Computed values

[RPBE on r²SCAN geometries] tetragonal IrO2 (P42/mnm), Cr_i diffusion (remark: not checked against measurements): activation energy for migration in the [001] direction = 0.39 eV, migration barrier in all three dimensions = 1.76 eV, solution energy at the highest saddle point, relative to bulk Cr = 1.41 eV
[RPBE] diffusion of the pair of substitutional Ge and a vacancy on Al sites in bulk L12 Al3Sc (remark: not checked against measurements): migration energy = 1.05 eV
[r²SCAN] cubic NbC (Fm-3m), Pd diffusing by the vacancy mechanism, on the C sublattice, in a pair with one C vacancy (remark: not checked against measurements; activation energies built on it missed their lab check): migration barrier in all three dimensions = 3.07 eV, E_saddle,max (solute hops) − E_min (solute–vacancy pair) = 2.48 eV
[optB86b-vdW on r²SCAN geometries] hexagonal TaN (P-6m2), Cd diffusing by the vacancy mechanism, on the N sublattice, in a pair with one N vacancy (remark: not checked against measurements; a structure wasn't relaxed in its final electronic state; activation energies built on it missed their lab check): barrier to migration parallel to the (001) plane = 3.51 eV, upper bound on the barrier to 3D long-range migration, Em = 4.39 eV, E_saddle,max (solute hops) − E_min (solute–vacancy pair) = 1.51 eV
[PBEsol] diffusion of the pair of substitutional Ta and a vacancy on Ni sites along the Σ5 (310)[001] symmetric tilt grain boundary in CsCl-type NiAl (remark: not checked against measurements; a lower path may exist): energy barrier to migration along [001] = 2.14 eV, energy barrier to migration along [1-30] = 4.86 eV, migration barrier along the easiest direction, referenced to bulk = -0.48 eV, migration barrier in the easiest direction minus the bulk's, plus the segregation energy = -2.65 eV
[r²SCAN] RhSi (Pnma), Ta migration by the interstitial mechanism, axes b < a < c (remark: not checked against measurements): activation energy for migration in the [010] direction = 1.16 eV, migration barrier in all three dimensions = 1.54 eV, solution energy at the highest saddle point, relative to bulk Ta = 4.99 eV, E_int − E_min, with E_int for the true interstitial and E_min for the lowest-energy form, on a host site = 0.43 eV, interstitial migration energy Em along a path that never takes a substitutional site = 0.73 eV
[RPBE on r²SCAN geometries] cubic TiN (Fm-3m), Y diffusing by the vacancy mechanism, on the Ti sublattice, in a pair with one Ti vacancy (remark: not checked against measurements; activation energies built on it missed their lab check): migration barrier in all three dimensions = 3.37 eV, E_saddle,max (solute hops) − E_min (solute–vacancy pair) = 3.37 eV
[RPBE on r²SCAN geometries] hexagonal NbSi2 (P6222), Cu diffusing by the vacancy mechanism, on the Nb sublattice, in a pair with one Nb vacancy (remark: not checked against measurements; an upper bound; activation energies built on it missed their lab check): migration barrier in all three dimensions = 4.30 eV, E_saddle,max (solute hops) − E_min (solute–vacancy pair) = 3.92 eV
[r²SCAN] hexagonal NbB2 (P6/mmm), Si_i diffusion (remark: not checked against measurements; the ideal crystal is unstable in this method): barrier to migration parallel to the (001) plane = 3.55 eV, upper bound on the barrier to 3D long-range migration, Em = 3.58 eV, solution energy at the highest saddle point, relative to bulk Si = 11.24 eV, E_int − E_min, with E_int for the true interstitial and E_min for the lowest-energy form, on a host site = 3.01 eV, interstitial migration energy Em along a path that never takes a substitutional site = 0.54 eV
[PBEsol] diffusion of the interstitial H along the coincidence interface of C54 TiSi2(001) with Ti-terminated TiN(111), 7:19 surface cell match, 4.2° rotation, TiN strained by -3.1% and -3.6%, a < b < c setting (remark: the same calculation in r2SCAN missed its lab check; an idealized interface; not relaxed in its magnetic state; the interface was relaxed in a higher electronic state): energy barrier to migration along [110] = 1.11 eV, in-plane migration barrier perpendicular to [110] = 1.11 eV, migration barrier along the easiest direction, referenced to bulk = 0.68 eV, migration barrier in the easiest direction minus the bulk's, plus the segregation energy = -0.34 eV
[RPBE on r²SCAN geometries] hexagonal NbN (P-6m2), Na_i diffusion (remark: not checked against measurements): activation energy for migration in the [001] direction = 2.04 eV, migration barrier in all three dimensions = 2.49 eV, solution energy at the highest saddle point, relative to bulk Na = 12.06 eV
[RPBE on r²SCAN geometries] tetragonal Ta (P42/mnm), Ag_i diffusion (remark: not checked against measurements; a lower path may be missing; activation energies built on it missed their lab check): activation energy for migration in the [001] direction = 1.08 eV, migration barrier in all three dimensions = 1.10 eV
[PBEsol] zinc-blende AlAs (F-43m), Au_i diffusion, path: the lowest for long-range travel, charge +1 (remark: not checked against measurements): migration barrier = 0.12 eV
[optB86b-vdW on r²SCAN geometries] ScAl (Pm-3m), Ge migration by the vacancy mechanism, starting from Ge on Sc's site and a vacancy of Sc, whose lowest pair has Ge moved to Al's site (remark: not checked against measurements; an upper bound; activation energies built on it missed their lab check): migration barrier in all three dimensions = 1.29 eV, E_saddle,max (solute hops) − E_min (solute–vacancy pair) = 0.99 eV
[r²SCAN] hexagonal Ru (P63/mmc), K diffusing by the vacancy mechanism, on the Ru sublattice, in a pair with one Ru vacancy (remark: not checked against measurements): migration barrier in all three dimensions = 2.68 eV, E_saddle,max (solute hops) − E_min (solute–vacancy pair) = 2.68 eV, Eb(solute–vacancy), with Eb > 0 for attraction = 1.59 eV
[r²SCAN] diffusion of the pair of substitutional P and a vacancy on Si sites along the (103)[010] symmetric tilt grain boundary in C11b WSi2 (remark: not checked against measurements): energy barrier to migration along [010] = 1.68 eV, energy barrier to migration along [-301] = 2.16 eV, migration barrier along the easiest direction, referenced to bulk = 0.71 eV, migration barrier in the easiest direction minus the bulk's, plus the segregation energy = -0.54 eV
[PBEsol] diffusion of the Si vacancy along the coincidence interface of C54 TiSi2(001) with N-terminated wurtzite AlN(000-1), 4:9 surface cell match, 0.1° rotation, AlN strained by 2.5% and 1.9%, a < b < c setting (remark: the same calculation in r2SCAN missed its lab check; an idealized interface): energy barrier to migration along [110] = 1.39 eV, in-plane migration barrier perpendicular to [110] = 1.39 eV, migration barrier along the easiest direction, referenced to bulk = 0.91 eV, migration barrier in the easiest direction minus the bulk's, plus the segregation energy = -1.21 eV
[RPBE on r²SCAN geometries] cubic W (Pm-3n), Ir diffusing by the vacancy mechanism, on the W sublattice, in a pair with one W vacancy (remark: not checked against measurements): migration barrier in all three dimensions = 3.34 eV, E_saddle,max (solute hops) − E_min (solute–vacancy pair) = 3.24 eV, Eb(solute–vacancy), with Eb > 0 for attraction = 0.33 eV
[r²SCAN] cubic RhAl (Pm-3m), Ru diffusing by the vacancy mechanism, Ru substituting for Al together with an Al vacancy as the initial state, whose lowest-energy solute-vacancy complex places Ru on an Rh site (remark: not checked against measurements; an upper bound; activation energies built on it missed their lab check): migration barrier in all three dimensions = 2.26 eV, E_saddle,max (solute hops) − E_min (solute–vacancy pair) = 2.18 eV
[PBEsol] C (Fd-3m), Sb migration by the vacancy mechanism, path: the lowest for long-range travel, on C's site, paired with a vacancy of C, charge -1 (remark: depends on the cell's size): migration barrier = 9.68 eV
[r²SCAN] hexagonal Pd2Si (P-62m), Ni_i diffusion (remark: not checked against measurements; the whole cell distorts, so it may depend on the cell's size): barrier to migration parallel to the (001) plane = 1.75 eV, migration barrier in all three dimensions = 2.81 eV, solution energy at the highest saddle point, relative to bulk Ni = 2.20 eV
[PBEsol] diffusion of the interstitial H along the coincidence interface of Si-terminated NiSi2(111) with Ta-terminated WC-type TaN(0001), 7:12 coincidence cell, rotation angle 10.9°, TaN strained by -1% and -1% (remark: the same calculation in r2SCAN missed its lab check; an idealized interface): energy barrier to migration along [-101] = 1.11 eV, energy barrier to migration along [1-21] = 1.11 eV, migration barrier along the easiest direction, referenced to bulk = 0.70 eV, migration barrier in the easiest direction minus the bulk's, plus the segregation energy = -0.96 eV
[PBEsol] diffusion of the pair of substitutional Sn and a vacancy on Si sites in bulk fluorite NiSi2 (remark: not checked against measurements): migration energy = 1.35 eV
[PBEsol] diffusion of the pair of substitutional Si and a vacancy on Cu sites along the (211) twin boundary in θ-CuAl2 (remark: not checked against measurements; a path might leave an antisite behind; a lower path may exist): energy barrier to migration along [01-1] = 1.63 eV, in-plane migration barrier perpendicular to [01-1] = 1.63 eV, migration barrier along the easiest direction, referenced to bulk = 0.60 eV, migration barrier in the easiest direction minus the bulk's, plus the segregation energy = 0.09 eV
[PBEsol on r²SCAN geometries] orthorhombic ZrSi2 (Cmcm), Ir diffusing by the vacancy mechanism, substitutional on the Si site, bound to V_Si, lattice parameters c < a < b (remark: not checked against measurements; activation energies built on it missed their lab check): activation energy for migration in the [001] direction = 1.62 eV, upper bound on the migration barrier within the (010) plane = 1.62 eV, upper bound on the barrier to 3D long-range migration, Em = 1.95 eV, E_saddle,max (solute hops) − E_min (solute–vacancy pair) = 1.62 eV
[RPBE on r²SCAN geometries] cubic RuSi (Pm-3m), Cd_i diffusion (remark: not checked against measurements; sensitive to the numerical settings): migration barrier in all three dimensions = 2.74 eV, solution energy at the highest saddle point, relative to bulk Cd = 10.34 eV
[PBEsol on r²SCAN geometries] trigonal Ta2N (P-31m), Os diffusing by the vacancy mechanism, on the Ta sublattice, in a pair with one Ta vacancy (remark: not checked against measurements; activation energies built on it missed their lab check): barrier to migration parallel to the (001) plane = 3.53 eV, upper bound on the barrier to 3D long-range migration, Em = 3.87 eV, E_saddle,max (solute hops) − E_min (solute–vacancy pair) = 3.53 eV
[PBEsol] cubic Y2O3 (Ia-3), Au_i diffusion, path: the lowest for long-range travel, charge -1 (remark: not checked against measurements): migration barrier = 1.53 eV
[r²SCAN] WN (Pm-3m), Pd migration by the interstitial mechanism (remark: not checked against measurements): migration barrier in all three dimensions = 3.84 eV, solution energy at the highest saddle point, relative to bulk Pd = 7.81 eV, E_int − E_min, with E_int for the true interstitial and E_min for the lowest-energy form, on a host site = 0.24 eV, interstitial migration energy Em along a path that never takes a substitutional site = 3.59 eV
[PBEsol on r²SCAN geometries] HfC (Fm-3m), Sn migration by the interstitial mechanism (remark: not checked against measurements): migration barrier in all three dimensions = 3.98 eV, solution energy at the highest saddle point, relative to bulk Sn = 13.59 eV, E_int − E_min, with E_int for the true interstitial and E_min for the lowest-energy form, on a host site = 2.45 eV, interstitial migration energy Em along a path that never takes a substitutional site = 1.53 eV
[r²SCAN] cubic AuAl2 (Fm-3m), Ni diffusing by the vacancy mechanism, on the Al sublattice, in a pair with one Al vacancy (remark: not checked against measurements; an upper bound; activation energies built on it missed their lab check): migration barrier in all three dimensions = 1.10 eV, E_saddle,max (solute hops) − E_min (solute–vacancy pair) = 1.03 eV
[RPBE on r²SCAN geometries] tetragonal Nb4N3 (I4/mmm), Na_i diffusion (remark: not checked against measurements): barrier to migration parallel to the (001) plane = 2.39 eV, upper bound on the barrier to 3D long-range migration, Em = 3.10 eV, solution energy at the highest saddle point, relative to bulk Na = 9.90 eV